MgCd (Pmma), (100) surface by DFT-PBE → surface energy σ 0.49 J m-2
monoclinic GdCs₅O₄ (Cm, no. 8) by DFT-r2SCAN (remark: the magnetic order is undecided) → magnetic moment per atom 0.70 μ_B/atom
Pt₃Ge/Ru(0001) (ε = +1.5%, T = 250 °C) by VASP (RPBE) → lowest energy of exchange with the subsurface layer 0.90 eV, stretching frequency ν(M–CO) at the on-top site 449 1/cm, atop CO C-O stretch 2073 1/cm, T_desorption 262 K, CO coverage θ 0.00 ML
diamond NV⁻ colour centre with silicon in two cap positions by ΔSCF r2SCAN with Berry-phase dipoles → permanent dipole moment change Δμ_z 1.61 D
AgTaS3 (Cmcm) by DFT-HSE06 → calculated smallest direct band-gap energy E_g,dir 0.81 eV, calculated E_g (with SOC) 0.41 eV
rhombohedral SnMgCl₆(011̄2) surface (R3̄, no. 148) by r2SCAN+rVV10 → VBM depth below vacuum 8.31 eV
tetragonal VO₅As (P4/n, no. 85) by DFT-r2SCAN → magnetic moment per atom 0.00 μ_B/atom
monoclinic CdAs₂H₆I₂ (C2/m, no. 12) by r2SCAN+rVV10 → volumetric mass density 3.90 g/cm3, decomposition energy (negative if stable) 62 meV per atom, cohesive energy (E_coh) 2.35 eV atom⁻¹
tetragonal InAuPt₄P(111) surface (P4/mmm, no. 123) by DFT-r2SCAN → surface energy σ 1.10 J m-2
antiperovskite PbLa₃C by r2SCAN+rVV10 → volumetric mass density 7.44 g/cm3, cohesive energy (E_coh) 5.28 eV atom⁻¹, DOS at E_F 0.49 per eV per atom
Li2AlON (P63mc) by DFT-r2SCAN → magnetic moment per atom 0.00 μ_B/atom
trigonal PdLi₂Cl₆ (P3̄1m, no. 162) by r2SCAN+rVV10 → volumetric mass density 3.13 g/cm3, cohesive energy (E_coh) 2.93 eV atom⁻¹